DFT results

| compound | symmetry | theory | result |
|---|---|---|---|
| GdScH2Cl4 | P-6m2 | r2SCAN+rVV10 shifted to the HSE06 gap | n(E ⊥ c) at 589 nm 2.17; real part of the refractive index for E ∥ c at 589 nm 1.98 |
| Zr2TaC3 | Pnma | r²SCAN | Zr 4d electron count per atom (filled states) 2.8; Ta 5d electron count per atom (filled states) 3.6; C 2p electron count per atom (filled states) 3.3; occupied C 2p band center relative to the Fermi level -3.61 eV |